| Crystal | Case | Functional | Remark | Relative weight of the specified vibration in the band [%] |
|---|---|---|---|---|
| alpha-cristobalite SiO2 (101) surface carrying 4.9 × 10¹⁴ single silanols/cm² | band of the rock of CH3 bonded to Hf (mixed with the motion of the slab's own bonds; 3 modes per cell) at the reacting site after the step O-H* + Hf(MeCp)2Me(OMe) → O-Hf(MeCp)Me(OMe)* + MeCpH, 1.6 nm² cell | r2SCAN+rVV10 | the product may have lower forms; less sure, as it couples to atoms that were held | 51 |
| aminated monoclinic HfO2(001), with 3.8 bridging NH2 and 3.8 bridging OH per nm² | band of the antisymmetric Hf-O stretch of OH bonded to two Hf (4 modes per cell), 1.1 nm² cell | r2SCAN+rVV10 | less sure, as it couples to atoms that were held | 79 |